Compound  Case  Method  Remark  r_Co–O (new bond in product 1) [angstrom]  Mayer bond order (MBO) of the newly formed Co–O bond in the first product  Hirshfeld atomic charge of cobalt in product 1 [e]
gas-phase reaction CoCp2 + Si(OH)(NH2)3 → Co(OSi(NH2)3)Cp + CpH  second reactant: a molecular model of a silanol on nitride; surface modeled: silicon nitride  ωB97X-D3(BJ)  the new group bends back onto the metal, which a surface may not allow; a ground state's spin is unsure  1.92  0.67  0.34